{"formula": "metathesis reaction ZrF4 + SiH(CH3)3 → ZrHF3 + SiF(CH3)3 in the gas phase", "xc": "ωB97M-V//ωB97X-D3(BJ)", "Eckart tunneling factor at the highest transition state (100 °C)": 1, "Eckart tunneling factor at the highest transition state (200 °C)": 1, "Eckart tunneling factor at the highest transition state (300 °C)": 1, "Eckart tunneling factor at the highest transition state (400 °C)": 1}
{"formula": "Ru(cyclo[CCHCHCHCHCH])(chd) adsorbed on Al/Ru-terminated RuAl(110)", "case": "chd: 1,3-cyclohexadiene", "xc": "RPBE//rev-vdW-DF2", "remark": "the same calculation in rev-vdW-DF2 missed its lab check; an adsorbate's ring lies on the surface, and has nearly left its metal", "formation energy (against Ru(s), CH4(g) and H2(g)) [eV]": 14.71}